Calculated properties

With r2SCAN+U, we obtain for tetragonal K2MgCoF6 (P4/mmm) a formation energy per atom of -3.14 eV/atom.

With r2SCAN+U, we obtain for monoclinic NbMoO2F4 (C2/m) a formation energy per atom of -2.97 eV/atom.

Calculations on tetragonal Cs3Cd2F7 (I4/mmm) with r2SCAN+rVV10 yield a formation energy per atom of -2.81 eV/atom.

With optB86b-vdW, we obtain for orthorhombic Bi2ZnO4 (Cmmm) a formation energy per atom of -1.18 eV/atom.

Calculations on tetragonal Cs2SrGe4 (I-4) with DFT (r2SCAN) yield a formation energy per atom of -0.33 eV/atom.

With DFT (r2SCAN), we obtain for V9Si7N2 (P312) (no spin) a formation energy per atom of -0.66 eV/atom.

With DFT (r2SCAN), we obtain for monoclinic CaUF6 (P2_1/m) a formation energy per atom of -4.14 eV/atom.

Calculations on monoclinic NaHSe (P2_1/m) with DFT (r2SCAN) yield a formation energy per atom of -0.71 eV/atom. Experiment gives NaHSe (phase not stated) a formation enthalpy of -27.8 kcal/mol (298 K).

Calculations on tetragonal KMnCl3 (P4/mbm) with r2SCAN+U yield a formation energy per atom of -1.90 eV/atom. Experimentally, KMnCl3 (phase not stated) has a formation enthalpy of -223.4 kcal/mol (298 K, solution calorimetry).

Calculations on monoclinic LiBe3H7 (C2) with DFT (r2SCAN) yield a formation energy per atom of -0.12 eV/atom.

With r2SCAN+U, we obtain for monoclinic CrRuCl6 (P2_1/m) a formation energy per atom of -1.08 eV/atom.

With DFT-PBE, we obtain for BC5 (P3m1) a formation energy per atom of 0.26 eV/atom.

With DFT-PBE, we obtain for FeCo3H (Pm-3m) a formation energy per atom of 0.02 eV/atom.

With DFT (r2SCAN), we obtain for monoclinic Ag2Co2SnS5 (C2) a formation energy per atom of -0.39 eV/atom.

With r2SCAN+rVV10, we obtain for cubic Ca5B3N6 (Im-3m) a formation energy per atom of -1.31 eV/atom.

Calculations on CuO (P4/mbm) with DFT (r2SCAN) yield a formation energy per atom of -0.71 eV/atom. In the lab, CuO (tenorite, C2/c) shows a formation enthalpy of -157.3 kJ/mol (298 K).

Calculations on orthorhombic RbTlH2 (Cmcm) with DFT (r2SCAN) yield a formation energy per atom of -0.08 eV/atom.

With DFT (r2SCAN), we obtain for monoclinic K2TlFe3O6 (C2) a formation energy per atom of -1.59 eV/atom.

With r2SCAN+rVV10, we obtain for tetragonal RbAg2EuTe4 (P4mm) a formation energy per atom of -0.84 eV/atom.

With r2SCAN+U+rVV10, we obtain for Co(OH)3 (R3c) a formation energy per atom of -1.11 eV/atom. Experimentally, Co(OH)3 (phase not stated) has a formation enthalpy of -174.6 kcal/mol (298 K).

With DFT (r2SCAN), we obtain for cubic Rb3K5S4 (P-43m) a formation energy per atom of -1.24 eV/atom.

With DFT (r2SCAN), we obtain for NaLuO2 (P63/mmc) a formation energy per atom of -3.03 eV/atom.

With hybrid DFT (HSE06), we obtain for tetragonal RbAg4Cl5 (I-4) a formation energy per atom of -0.90 eV/atom.

Calculations on KMn2AsS (Cmmm) with DFT (r2SCAN) yield a formation energy per atom of -0.94 eV/atom.

Calculations on U4Ru7Sb6 (Im-3m) with DFT-PBE yield a formation energy per atom of -0.29 eV/atom.

Calculations on L12 Ni3Pt with DFT (r2SCAN) yield a formation energy per atom of -0.09 eV/atom.

With DFT (r2SCAN), we obtain for TlNdS2 (R-3m) a formation energy per atom of -1.69 eV/atom.

Calculations on tetragonal KPt4BAs2 (P4/mmm) (spin polarization neglected) with DFT (r2SCAN) yield a formation energy per atom of -0.37 eV/atom.

Calculations on tetragonal ThMnCuGe2 (I-4m2) with DFT (r2SCAN) yield a formation energy per atom of -0.52 eV/atom.

Calculations on hexagonal OsIrZn2 (P6_3/mmc) with DFT (r2SCAN) yield a formation energy per atom of 0.02 eV/atom.

With r2SCAN+U, we obtain for orthorhombic Cr2Mo3O12 a formation energy per atom of -2.06 eV/atom.

Calculations on GdCoGa2 (Cmmm) with DFT (r2SCAN) yield a formation energy per atom of -0.50 eV/atom.